Computed values

| Crystal | Symmetry | Case | Method | 2090 nm birefringence |
|---|---|---|---|---|
| ordered Mg₀.₅Cd₀.₅S | F4̄3m, #216 | wavelength: 2090 | crystal optics for second-harmonic generation (r2SCAN+rVV10's bands, shifted to HSE06's gap) | 0.000 |